Calculations on B4 Co3 Fe1 (space group Cmc2_1) with PET-OMat-S (machine-learned potential) yield a bulk modulus of 295 GPa.
With DFT (PBEsol), we obtain for Na2LiNb3Rh3In3 (space group Imm2) a bulk modulus of 138 GPa.
With DFT (PBEsol), we obtain for Cu7 In1 O4 (space group C2/m) a bulk modulus of 89 GPa.
Calculations on Al1 Te2 Y6 (space group P-62m) with PET-OMat-S (machine-learned potential) yield a bulk modulus of 55 GPa.
Calculations on Mn1 Si2 V1 Y1 (space group I-4m2) with DFT (PBEsol) (remark: doubtful) yield a bulk modulus of 132 GPa.
With MACE-MPA-0 (machine-learned potential), we obtain for K1 Na1 O4 Rb1 Re1 (space group I-4) a bulk modulus of 35 GPa.
Calculations on Cd3 In1 Ir2 Sr4 (space group Cm) with MACE-MPA-0 (machine-learned potential) yield a bulk modulus of 35 GPa.
Calculations on YLuO3 (space group R3c) with DFT (PBEsol) yield a bulk modulus of 153 GPa.
Calculations on Al2 Au1 Zr1 (space group Cmcm) with DFT (PBEsol) yield a bulk modulus of 131 GPa.
Calculations on K1 Li2 Rb1 Te2 (space group P4mm) with hybrid DFT (HSE06) yield a bulk modulus of 19 GPa.
With DFT (PBEsol), we obtain for Co3 Ni1 (space group Pmmn) a bulk modulus of 244 GPa.
Calculations on WC-type ZrSe with DFT (r2SCAN) yield a bulk modulus of 126 GPa.
Calculations on S2 Sc6 Se1 Te3 (space group C2/m) with DFT (PBEsol) yield a bulk modulus of 84 GPa.
Calculations on Cu1 O1 S1 Zn1 (space group P3m1) with MACE-MPA-0 (machine-learned potential) yield a bulk modulus of 72 GPa.
Calculations on CsCdInP2 (space group C2/m) with MACE-MPA-0+D3(BJ) (machine-learned potential) yield a bulk modulus of 30 GPa.
With GAM, we obtain for Al1 As3 Ga2 In3 Sb3 (space group P31m) a bulk modulus of 40 GPa.
With PET-OMat-S (machine-learned potential), we obtain for Ag2 Au3 Sn1 (space group C2) a bulk modulus of 102 GPa.
With DFT (PBEsol), we obtain for As1 P3 (space group R3) a bulk modulus of 42 GPa.
With SevenNet-l3i5 (machine-learned potential), we obtain for Co2PtPd (space group P4/nmm) a bulk modulus of 155 GPa.
Calculations on Au1 Pt2 Sr4 (space group R-3m) with PET-OMat-S (machine-learned potential) yield a bulk modulus of 38 GPa.
Calculations on ZrIrP (space group P-62m) with PET-MAD-S 1.6 (machine-learned potential) yield a bulk modulus of 195 GPa.
Calculations on BaNi3Ga2 (space group P-1) with SevenNet-l3i5 (machine-learned potential) (remark: doubtful) yield a bulk modulus of 46 GPa.
With PET-OMAD-S (machine-learned potential), we obtain for Au1 Pd2 Y2 (space group P4/mbm) a bulk modulus of 99 GPa.
With EAM (force field), we obtain for NiCuAl2 (space group R3m) (remark: doubtful: it relaxed to a cell whose proportions differ from the given one's by over 8%) a bulk modulus of 81 GPa.
With DFT (PBEsol), we obtain for L12 trinickel silicide a bulk modulus of 239 GPa.
Calculations on BaPdZn2 (space group R3m) with DFT (PBEsol) yield a bulk modulus of 52 GPa.
Calculations on Sr2AuIn3 (space group Cm) with DFT (PBEsol) yield a bulk modulus of 47 GPa.
Calculations on Ag6 Eu2 Si6 Sr1 (space group Fmmm) with MACE-MPA-0 (machine-learned potential) yield a bulk modulus of 72 GPa.
With MACE-MPA-0 (machine-learned potential), we obtain for Co1 Fe4 Mn3 (space group Pmm2) a bulk modulus of 149 GPa.
Calculations on Ge2 S7 Se1 Si1 Sn1 (space group P1) with DFT (r2SCAN) yield a bulk modulus of 22 GPa.
With MACE-MPA-0 (machine-learned potential), we obtain for In3AlGaP2As3 (space group Pm) a bulk modulus of 61 GPa.
With DFT (PBEsol), we obtain for Na3Sn2F6Cl (space group R-3c) a bulk modulus of 20 GPa.